alpha-aluminium oxide, La replacing Al complexed with Zr replacing Al, q = -1, S = 1, approximate C1 symmetry by r2SCAN on HSE06 geometries => total spin population on the Al atoms 0.06 electrons, total spin population on the La atoms 0.32 electrons, total spin population on the O atoms 0.53 electrons, total spin population on the Zr atoms 1.09 electrons